Compound; Case; Method; Remark; Initial-state chemical shift of the O 1s binding energy from its mean in the defect-free film [eV]; Defect-induced initial-state shift in the O 1s binding energy of the same atom [eV]
amorphous In-Ga-Zn oxide (In:Ga:Zn = 4:2:3); "O atom (bonded to 2 In and 2 Ga; 3.68 Å from the defect) at an O vacancy holding one H (charge -1; as H on metal; the missing O was bonded to 3 In and 1 Zn; nearest metals In at 1.9 Å, In at 2.2 Å, In at 2.2 Å, In at 2.4 Å and Zn at 2.9 Å)"; r²SCAN; "not checked against measurements; a learned potential made the glass; it may ionize in a larger cell; metals trap two of the electrons, and in HSE06 such forms are almost never as stable as charge +1; without the cell's charged background, about 0.2 eV higher per unit of positive charge; with the core hole its sign may differ"; 0.26; 0.07
a-InGaZnO₄ at a low density of 5.53 g/cm³; "O atom (bonded to 1 In, 1 Ga and 1 Zn; to 1 In, 1 Ga and 2 Zn without the defect; 2.83 Å from the defect) at an O vacancy holding one H (charge +1; as H on metal; the missing O was bonded to 1 In and 2 Zn; nearest metals Zn at 1.5 Å, Zn at 1.6 Å, In at 2.5 Å, Ga at 2.9 Å and Zn at 3.4 Å)"; r²SCAN; "not checked against measurements; a learned potential made the glass; without the cell's charged background, about 0.2 eV higher per unit of positive charge; with the core hole its sign may differ"; -0.44; -0.44
a-InZnO (In:Zn = 1:3); "O atom (bonded to 2 In and 2 Zn; 2.10 Å from the defect) at interstitial H (charge +1; as a hydroxyl; nearest metals Zn at 2.2 Å, Zn at 2.3 Å, In at 2.7 Å, In at 2.8 Å and Zn at 2.9 Å)"; r²SCAN; "not checked against measurements; a learned potential made the glass; without the cell's charged background, about 0.2 eV higher per unit of positive charge; with the core hole its sign may differ"; -0.17; 0.17
amorphous In-Ga-Zn oxide (In:Ga:Zn = 1:2:1); "O atom (bonded to 2 In, 1 Ga and 1 Zn; 3.75 Å from the defect) at interstitial H (charge -1; as a hydroxyl; nearest metals Zn at 2.5 Å, Zn at 2.5 Å, Zn at 2.5 Å, Ga at 3.2 Å and Ga at 3.2 Å)"; r²SCAN; "not checked against measurements; a learned potential made the glass; metals trap two of the electrons, and in HSE06 such forms are almost never as stable as charge +1; includes a lasting rearrangement of the glass; without the cell's charged background, about 0.2 eV higher per unit of positive charge; with the core hole its sign may differ"; -0.21; 0.06
a-InGaZnO (In:Ga:Zn = 2:1:1); "O atom (bonded to 4 In; 2.90 Å from the defect) at an O vacancy holding one H (charge +1; as H on metal; the missing O was bonded to 2 In and 2 Zn; nearest metals Zn at 2.0 Å, In at 2.2 Å, In at 2.2 Å, Zn at 2.5 Å and Zn at 3.5 Å)"; r²SCAN; "not checked against measurements; a learned potential made the glass; without the cell's charged background, about 0.2 eV higher per unit of positive charge; with the core hole its sign may differ"; 0.18; 0.20
amorphous In-Ga oxide (In:Ga = 1:5); "O atom (bonded to 4 Ga; to 3 Ga without the defect; 4.00 Å from the defect) at an O vacancy holding one H (charge -1; as H on metal; the missing O was bonded to 3 Ga; nearest metals Ga at 1.6 Å, In at 1.8 Å, Ga at 2.1 Å, Ga at 3.1 Å and Ga at 3.4 Å)"; r²SCAN; "not checked against measurements; a learned potential made the glass; metals trap two of the electrons, and in HSE06 such forms are almost never as stable as charge +1; without the cell's charged background, about 0.2 eV higher per unit of positive charge; with the core hole its sign may differ"; 0.41; 0.51
a-In₂O₃; "O atom (neighbours In at 2.07 Å (which has 5 O), In at 2.10 Å (5 O), In at 2.15 Å (7 O), In at 2.31 Å (5 O); 2.66 Å from the defect) at interstitial H (charge -1; as H on metal; nearest metals In at 1.9 Å, In at 2.0 Å, In at 2.8 Å, In at 2.8 Å and In at 3.1 Å)"; r²SCAN; "not checked against measurements; a learned potential made the glass; usually not the lowest form at this charge; includes a lasting rearrangement of the glass; without the cell's charged background, about 0.2 eV higher per unit of positive charge; with the core hole its sign may differ"; -0.18; -0.57
amorphous Ga2O3; "O atom (bonded to 3 Ga; 3.53 Å from the defect) at interstitial H (charge +1; as a hydroxyl; nearest metals Ga at 2.5 Å, Ga at 2.6 Å, Ga at 2.6 Å, Ga at 3.2 Å and Ga at 3.3 Å)"; r²SCAN; "not checked against measurements; a learned potential made the glass; without the cell's charged background, about 0.2 eV higher per unit of positive charge; with the core hole its sign may differ"; 0.40; 0.02